Hf diffusion along the coincidence interface of Cu(111) with N-terminated TiN(111) (matched at 4:3 surface cells, rotated by 30°, TiN strained by -2.4% and -2.4%) was studied in RPBE (remark: the same calculation in r2SCAN missed its lab check; an idealized interface; may depend on the cell's width), where its Em^[-101] (Hf interstitial/interstitialcy) equals 1.99 eV and its Em^[1-21] (Hf interstitial/interstitialcy) equals 1.99 eV.